First-principles data

Crystal  Symmetry  System  Theory  Remark  Result
tetragonal Ti₃WNi₂ (110)  P4/mmm  4.4 Å thick  r2SCAN meta-GGA  -  work function Φ 4.21 eV
ScGe2TaO8  I-4m2  neutral Ge vacancy (site 1 of 2), 24-atom cell, from the pure elements  HSE06 hybrid DFT  doubtful: it includes the strain energy of another functional's geometry  formation enthalpy 11.31 eV